compound  symmetry  functional  result
SmB6O8[B(OH)3](OH)5  P-1, #2  r2SCAN+rVV10  shear modulus μ 24 GPa; elastic modulus (E) 60 GPa
rhombohedral Sr$_3$BiO$_6$ (strontium bismuth oxide)  R$\bar{3}$  r2SCAN meta-GGA  shear modulus μ 26 GPa; elastic modulus (E) 71 GPa
Na4Mn5O12  C2  r2SCAN meta-GGA  shear modulus μ 44 GPa; elastic modulus (E) 115 GPa
monoclinic MnFe$_2$Cl$_8$ (manganese iron chloride)  C2/m  r2SCAN+U+rVV10  shear modulus μ 12 GPa; elastic modulus (E) 30 GPa
cubic BaPdSi (barium palladium silicide)  P2$_1$3  r2SCAN meta-GGA  shear modulus μ 27 GPa; elastic modulus (E) 71 GPa
tetragonal Mn$_3$Co$_4$Ge (manganese cobalt germanide)  I4/mmm  r2SCAN meta-GGA  shear modulus μ 78 GPa; elastic modulus (E) 196 GPa
orthorhombic Pd$_{13}$Zn$_3$ intermetallic  Amm2  r2SCAN meta-GGA  shear modulus μ 46 GPa; elastic modulus (E) 126 GPa
ideal beta-cristobalite GaPO$_4$  -  DFT (PBEsol)  shear modulus μ 27 GPa; elastic modulus (E) 75 GPa
monoclinic WGeAs  C2/m  r2SCAN meta-GGA  shear modulus μ 114 GPa
Ni2In-type MnNiSi  -  r2SCAN meta-GGA  shear modulus μ 85 GPa; elastic modulus (E) 215 GPa
orthorhombic GdCrO$_3$  -  r2SCAN meta-GGA  shear modulus μ 102 GPa; elastic modulus (E) 261 GPa
manganocolumbite (MnNb$_2$O$_6$)  -  r2SCAN meta-GGA  shear modulus μ 66 GPa; elastic modulus (E) 171 GPa